Calculated properties

## bixbyite-type dinickel trioxide
LAK results
remark: doubtful: it includes the strain energy of another functional's geometry
formation enthalpy: -1.24 eV per atom
observed: Ni2O3 (phase not stated): formation enthalpy = -489.5 kJ/mol

## BaPbZr₂O₆ (space group Amm2)
LDA results
remark: doubtful: it includes the strain energy of another functional's geometry
formation enthalpy: -3.23 eV per atom

## Mn₂FeAl₂B₂ (space group Cmmm)
RPA@PBEsol results
remark: doubtful: it includes the strain energy of another functional's geometry
formation enthalpy: -0.40 eV per atom

## Sr₂AgAuBi₂ (space group P4̄m2)
r2SCAN results
formation enthalpy: -0.72 eV per atom

## Y2WMoSn2C (space group Cm)
PBEsol results
formation enthalpy: -0.39 eV per atom

## TiCoGeSi (space group Pmn2₁)
MACE-MPA-0 (machine-learned potential) results
formation enthalpy: -0.39 eV per atom

## B₇NP₆ (space group R3m)
PBEsol results
formation enthalpy: -0.36 eV per atom

## ordered PbSnMg₀.₅Cd₀.₅Se₃ (space group C2)
HSE06 results
remark: doubtful: it includes the strain energy of another functional's geometry
formation enthalpy: -0.64 eV per atom

## Sc₂SnGeO₅ (space group P3m1)
rev-vdW-DF2 results
formation enthalpy: -2.36 eV per atom

## CaAuBi (space group P6₃/mmc)
r2SCAN results
formation enthalpy: -0.72 eV per atom

## WTi2S2Se4 (space group P3m1)
MS1 results
remark: doubtful: it includes the strain energy of another functional's geometry
formation enthalpy: -0.89 eV per atom

## BaLaTi₂O₅ (space group P4/mmm)
LDA results
remark: doubtful: it includes the strain energy of another functional's geometry
formation enthalpy: -3.34 eV per atom

## Fe6IrSi (space group R-3m)
r2SCAN+rVV10 results
remark: doubtful: it includes the strain energy of another functional's geometry
formation enthalpy: -0.16 eV per atom

## Cr₂CoB₂ (space group Immm)
RPA@r2SCAN results
formation enthalpy: -0.34 eV per atom

## picotpaulite (Fe₂TlS₃)
PBEsol results
formation enthalpy: -0.46 eV per atom

## HfZr₂Pd₄As₄ (space group Pm)
TPSS results
remark: doubtful: it includes the strain energy of another functional's geometry
formation enthalpy: -0.85 eV per atom